Calculated properties

formula  space group  method  result
Sr2Pt2Al  P3121  r²SCAN  cell volume per atom 23.9 A^3/atom
Al₂PtOsLa₂  Pmc2₁  r²SCAN  total magnetic moment per atom 0.00 μB per atom